Q: What does DFT (r2SCAN) give for the (010) surface plane of C3 S6 Ta6 Y1 [C2/m] (outermost layer Ta₂CS₂, subsurface YTa₂CS₂)?
A: The surface formation energy is 1.6 J m⁻².

Task: estimate the DFT (r2SCAN) result for the (01-12) surface plane of alpha-quartz-type GaAsO₄ (outermost layer O, subsurface O).
Answer: surface formation energy 0.7 J m⁻²

Q: What does DFT (r2SCAN) give for the (001) surface plane of Ag2 Ca3 Sr2 [C2/m] (outermost layer Ca, subsurface Ag)?
A: The surface formation energy is 0.5 J m⁻².

Q: What does DFT (r2SCAN) give for the (11-1) surface plane of M'-TmTaO₄ (outermost layer O, subsurface 2 O)?
A: The surface formation energy is 1.0 J m⁻².

Task: estimate the DFT (r2SCAN) result for the (001) surface plane of Ir1 O4 Y1 [P2₁/c] (outermost layer O, subsurface Y).
Answer: surface formation energy 1.3 J m⁻²

Q: What does r2SCAN+rVV10 give for the (0001) surface plane of As1 K1 Zn1 [P6₃/mmc] (outermost layer a half layer of K, subsurface ZnAs) (remark: The ionisation energy lies outside the usual range, so it may be wrong)?
A: The surface formation energy is 0.6 J m⁻².

Q: What does DFT (r2SCAN) give for the (001) surface of CaGa4 [I4/mmm] (ending in half a plane of Ca over Ga)?
A: The surface formation energy is 0.9 J m⁻².

Q: What does DFT (r2SCAN) give for the (010) surface plane of Ba1 Ge1 Ni2 [Pmmn] (outermost layer Ni, subsurface BaGe)?
A: The surface formation energy is 1.2 J m⁻².

Task: estimate the DFT (r2SCAN) result for the (011) surface plane of P7 Pb1 [P2₁/c] (outermost layer P, subsurface Pb).
Answer: surface formation energy 0.3 J m⁻²

Task: estimate the DFT (r2SCAN) result for the (111) surface plane of In1 O1 Pr3 [Pm-3m] (outermost layer a half layer of O, subsurface Pr₃In).
Answer: surface formation energy 1.1 J m⁻²

Q: What does DFT (r2SCAN) give for the (10-11) surface plane of Mo3 Sb2 V3 [R32] (outermost layer a half layer of V, subsurface VMoSb)?
A: The surface formation energy is 2.0 J m⁻².

Task: estimate the DFT (r2SCAN) result for the (111) surface plane of NaCl-type HoS (outermost layer a half layer of S, subsurface Ho).
Answer: surface formation energy 1.2 J m⁻²